First-principles data

Pt3TeSe5 [P3m1]
functional: PBE+D3(BJ)
ΔHf: -0.4 eV atom⁻¹